Crystal	Symmetry	Case	Method	Remark	Result
In 3-atom cluster on α-cristobalite SiO2(101) with 4.9 F per square nanometre	-	most stable configuration found, no reaction with the surface	r²SCAN+rVV10	this method missed its lab check; rests on an intact structure that is metastable against reacting with the surface	island binding energy per atom with respect to well-separated adatoms (> 0 if bound) 0.89 eV; adatom detachment energy (one atom, final state an isolated adatom) 1.49 eV; binding energy per atom relative to free atoms (positive = bound) 1.18 eV
Co	P63/mmc	free-standing 1.19 nm thick (0001) film, 6 atomic layers	r²SCAN on rescaled PBEsol geometries	a lower magnetic state may have been missed	Fermi-level DOS per atom 0.438 states/(eV atom)